When a native O interstitial in orthorhombic LaScO$_{3}$ (in the growth that favours it most) is calculated with r2SCAN with HSE06 band edges, the formation energy with Fermi level at valence band top (charge +2) is 2.19 eV, the formation energy with Fermi level at valence band top (charge +1) is 1.58 eV, the formation energy with Fermi level at valence band top (charge 0) is 2.37 eV, the formation energy with Fermi level at valence band top (charge -1) is 5.07 eV and the formation energy with Fermi level at valence band top (charge -2) is 7.25 eV. When N on O's site in β-La2WO6 (space group P212121) (site 4a at 0.0 0.29 0.82, in the growth that favours it most) is calculated with r2SCAN with HSE06 band edges, the formation energy with Fermi level at valence band top (charge +3) is -3.14 eV, the formation energy with Fermi level at valence band top (charge +2) is -1.51 eV, the formation energy with Fermi level at valence band top (charge 0) is 2.60 eV and the formation energy with Fermi level at valence band top (charge -1) is 4.01 eV.